rhombohedral Ni2GaAl4 [R-3m] / r2SCAN / spectral width of the indefinite-permittivity range 0.00 eV / mean interband ε″ (800–2500 nm) 33
tetragonal WBe12 [I4/mmm] / r2SCAN / spectral width of the indefinite-permittivity range 0.00 eV / mean interband ε″ (800–2500 nm) 41
Ca4PtIn [C2/c] / r2SCAN / spectral width of the indefinite-permittivity range 0.00 eV / mean interband ε″ (800–2500 nm) 36
ScMg2Hf [P4mm] / r2SCAN / spectral width of the indefinite-permittivity range 0.01 eV / mean interband ε″ (800–2500 nm) 42
Mg4In3 [Immm] / r2SCAN / spectral width of the indefinite-permittivity range 0.00 eV / mean interband ε″ (800–2500 nm) 41
orthorhombic PtAu2Zn4 [Cmmm] / r2SCAN / spectral width of the indefinite-permittivity range 0.00 eV / mean interband ε″ (800–2500 nm) 44
PrPtSi [I41md] / r2SCAN / spectral width of the indefinite-permittivity range 0.00 eV / mean interband ε″ (800–2500 nm) 38
tetragonal Sn2SbSe [P4/mmm] / r2SCAN+rVV10 / spectral width of the indefinite-permittivity range 0.00 eV / mean interband ε″ (800–2500 nm) 44
Zn2In2Ga [P4/mbm] / r2SCAN / spectral width of the indefinite-permittivity range 0.00 eV / mean interband ε″ (800–2500 nm) 90
orthorhombic La3Cu2Zn9 [Immm] / r2SCAN / spectral width of the indefinite-permittivity range 0.00 eV / mean interband ε″ (800–2500 nm) 54
orthorhombic AgPdF5 [Immm] / r2SCAN / spectral width of the indefinite-permittivity range 1.22 eV / mean interband ε″ (800–2500 nm) 3.6
orthorhombic VMo11 [Immm] / r2SCAN / spectral width of the indefinite-permittivity range 0.00 eV / mean interband ε″ (800–2500 nm) 24
Y2Zn2Se [R-3m] / r2SCAN / spectral width of the indefinite-permittivity range 0.00 eV / mean interband ε″ (800–2500 nm) 22
orthorhombic TiW [Pmmn] / r2SCAN / spectral width of the indefinite-permittivity range 0.00 eV / mean interband ε″ (800–2500 nm) 50
CoIr2Ga4 [R-3m] / r2SCAN / spectral width of the indefinite-permittivity range 0.00 eV / mean interband ε″ (800–2500 nm) 40
rhombohedral LaCuAu4Ga2 [R-3m] / r2SCAN / spectral width of the indefinite-permittivity range 0.00 eV / mean interband ε″ (800–2500 nm) 41
Nb2RhPd [P4/mmm] / r2SCAN / spectral width of the indefinite-permittivity range 0.00 eV / mean interband ε″ (800–2500 nm) 44
tetragonal Ca2RhPt3Sn4 [P-4m2] / r2SCAN / spectral width of the indefinite-permittivity range 0.00 eV / mean interband ε″ (800–2500 nm) 39
BaAg2In [R-3m] / r2SCAN / spectral width of the indefinite-permittivity range 0.00 eV / mean interband ε″ (800–2500 nm) 25
tetragonal Y3Pt2Zn [P4/mmm] / r2SCAN / spectral width of the indefinite-permittivity range 0.00 eV / mean interband ε″ (800–2500 nm) 35
rhombohedral Ni7P3 [R-3] / r2SCAN / spectral width of the indefinite-permittivity range 0.00 eV / mean interband ε″ (800–2500 nm) 40
tetragonal Zr4CuAs [P4/mcc] / r2SCAN / spectral width of the indefinite-permittivity range 0.00 eV / mean interband ε″ (800–2500 nm) 44
Mg4Rh5Sn [P4/mmm] / r2SCAN / spectral width of the indefinite-permittivity range 0.00 eV / mean interband ε″ (800–2500 nm) 30
rhombohedral BaCaPtAl [R3m] / r2SCAN+rVV10 / spectral width of the indefinite-permittivity range 0.00 eV / mean interband ε″ (800–2500 nm) 30
orthorhombic Ca2Pd2P [Immm] / r2SCAN / spectral width of the indefinite-permittivity range 1.02 eV / mean interband ε″ (800–2500 nm) 6.8
trigonal ordered Ba0.5Ca0.5AuIn [P-3m1] / r2SCAN / spectral width of the indefinite-permittivity range 0.00 eV / mean interband ε″ (800–2500 nm) 22
monoclinic Mg3Hf2NbN6 [C2/m] / r2SCAN / spectral width of the indefinite-permittivity range 0.33 eV / mean interband ε″ (800–2500 nm) 0.99
orthorhombic ScPd2In3 [Pmc21] / r2SCAN / spectral width of the indefinite-permittivity range 0.04 eV / mean interband ε″ (800–2500 nm) 50
trigonal Ti3GeCN [P-3m1] / r2SCAN / spectral width of the indefinite-permittivity range 0.00 eV / mean interband ε″ (800–2500 nm) 47
tetragonal SrRhAl3 [P4/nmm] / r2SCAN / spectral width of the indefinite-permittivity range 0.00 eV / mean interband ε″ (800–2500 nm) 30
tetragonal ordered Mg0.5Zn0.5In7 [P4/mmm] / r2SCAN / spectral width of the indefinite-permittivity range 0.00 eV / mean interband ε″ (800–2500 nm) 76
tetragonal IrPt2Zn5 [I4/mmm] / r2SCAN / spectral width of the indefinite-permittivity range 0.00 eV / mean interband ε″ (800–2500 nm) 27